Calculations on monoclinic ZrO2, space group P21/c, doped with magnesium (3.12% of cation sites) and containing 1.56% compensating oxygen vacancies (in-plane lattice fixed to the polar phase's (001) plane at -2% biaxial strain, most stable orientation of this phase, one Zr31MgO63 special quasirandom structure) with LDA (remark: not checked against measurements) yield a calculated band gap Eg (counting any defect levels) of 3.62 eV.
With HSE06 on r²SCAN+rVV10 geometries, we obtain for beryllium-doped o-HfO2 (Pbcn), dopant content 3.12% of cation sites, compensating oxygen-vacancy content 1.56% of oxygen sites (zero stress, one Hf31BeO63 special quasirandom structure (SQS)) (remark: not checked against measurements) a calculated band gap Eg (counting any defect levels) of 5.75 eV.
With HSE06 on r²SCAN+rVV10 geometries, we obtain for tetragonal Hf0.5Zr0.5O2 (P42/nmc) whose cation sites are 3.12% Ga and 3.12% Sc and whose O sites are 1.56% vacant for charge compensation (zero stress, one Hf15Zr15GaScO63 special quasirandom structure (SQS)) (remark: not checked against measurements) a calculated band gap Eg (counting any defect levels) of 5.75 eV.
With r²SCAN+rVV10, we obtain for vacancy-compensated layered hexagonal GaN (buckling fixed at zero, 18.8 cation% Zn, 6.25% of N sites vacant) (zero stress, one Ga39Zn9N45 special quasirandom structure (SQS)) (remark: the same calculation in HSE06 missed its lab check) a calculated band gap Eg (counting any defect levels) of 0.69 eV.
Calculations on layered Al-doped Pca2₁ HfO2, Al on 6.25% of cation sites filling adjacent cation planes ⊥ b in turn, with compensating vacancies on 1.56% of O sites (unclamped Hf30Al2O63 supercell, homogeneous polarization inversion via centrosymmetric Pbcm, O shifting across the cation planes) with HSE06 on r²SCAN+rVV10 geometries yield a calculated band gap Eg (at the transition state) of 4.98 eV.
With HSE06 on r²SCAN+rVV10 geometries, we obtain for Y–Ti co-doped polar o-phase ZrO2 (Pca2_1) with Y on 6.25% and Ti on 3.12% of cation sites, compensated by vacancies on 1.56% of O sites (zero stress, one Zr29Y2TiO63 SQS supercell, best unconstrained minimum-energy path found for switching 32 f.u.) a calculated band gap Eg (at the transition state) of 4.65 eV.
With r2SCAN, we obtain for ZrO2, tetragonal, S.G. P42/nmc, cation sites 6.25% Ga and 6.25% Ta (zero stress, one Zr28Ga2Ta2O64 special quasirandom structure (SQS)) (remark: not checked against measurements) a calculated band gap Eg (counting any defect levels) of 4.34 eV.
Calculations on t-phase (P42/nmc) Hf0.5Zr0.5O2 with Ca dopants on 3.12% of cation sites and both compensating (1.56%) and uncompensated (1.56%) vacancies on the O sublattice (zero stress, one Zr16Hf15CaO62 special quasirandom structure (SQS)) with LDA (remark: not checked against measurements) yield a calculated band gap Eg (counting any defect levels) of 1.15 eV.